{"compound": "In6N5As", "space_group": "P3m1", "system": "point defect V_In^{0} (site 2 of 6), 36-atom cell, from the pure elements", "method": "PET-OMat-S (machine-learned potential)", "defect formation enthalpy ΔHf [eV]": -0.5}
{"compound": "FrYO2", "space_group": "P63/mmc", "system": "(11-20) surface, 8.9 Å film", "method": "r2SCAN+D3(BJ)", "IP [eV]": 2.8}